Rb4HfTe4(110) surface (space group I-42m, no. 121), 5.2 Å thick film; DFT-r2SCAN; ionization energy: 4.0 eV
K2CdSiTe4(100) surface (space group I-42m, no. 121), 8.5 Å thick film; DFT-r2SCAN; ionization energy: 5.6 eV
ZrTiSnS6 (space group R3, no. 146), freestanding sheet, number of layers: 2; HISS (remark: doubtful: the cells may differ in a second way, such as a distortion that only some of them made, so their differences needn't come from the stated change); ionization energy: 7.6 eV
BeZnTe2(110) surface (space group I-42d, no. 122), 6.2 Å thick film; TM; ionization energy: 5.4 eV